Computed values

compound & symmetry & method & E_above_hull [meV/atom] & E$_{coh}$ per atom [eV/atom] & density [g/cm3] \\
\hline
AgCoSe2 & R3m & r²SCAN & 36 & 3.39 & 7.10 \\